Computed values

At the r2SCAN+rVV10 with HSE06 band edges level, Fd-3m C(111) on Fm-3m MgO(100) shows a valence band offset (C relative to MgO) of 2.06 eV and a conduction band offset (C relative to MgO) of 0.671 eV.

According to r2SCAN+rVV10, HfN(100) [Fm-3m] deposited on AgCd2GaS4(100) [Pmn21] (remark: this method failed a lab check: work of separation) has a separation work of 1.47 J/m².

According to DFT (r2SCAN), the 4H-SiC/a-Nb0.6Zr0.4O2.3 interface (remark: a learned potential made the glass) has an insulator density of 4.06 g/cm^3 and an electronic contribution to the insulator's dielectric constant of 3.93.

At the r2SCAN+rVV10 with HSE06 band edges level, Pmn21 WTe2(001) on F-43m BeS(110) (remark: this method failed a lab check: a barrier's change between two metals on one substrate) shows an n-type SBH of 1.48 eV and a p-type SBH of 2.60 eV.

At the HSE06 with r2SCAN's spin-orbit shift level, CdCl2 on SnSb2Te4 shows a calculated energy gap of SnSb2Te4 of 0.585 eV and a calculated energy gap of CdCl2 of 5.39 eV.

According to r2SCAN+rVV10, Pm-3m NiAl(110) on C2/c Cu6Sn5(100) has a separation work of 2.15 J/m², a shortest interfacial contact distance of 2.39 Å and a work function difference (NiAl minus Cu6Sn5) of 0.356 eV.

According to HSE06+SOC, Cd0.4375Mg0.5625S0.5Se0.5/In0.9375Al0.0625P on Cd0.625Mg0.375S(110) (remark: this method failed a lab check: barrier for electrons) has a conduction band offset (In0.9375Al0.0625P relative to Cd0.4375Mg0.5625S0.5Se0.5) of -0.0213 eV.

According to r2SCAN+rVV10, Pm-3m HfIr3(100) on Pm-3m Ti3InN(100) has a separation work of 5.38 J/m², a shortest interfacial contact distance of 2.17 Å and a work function difference (HfIr3 minus Ti3InN) of 1.47 eV.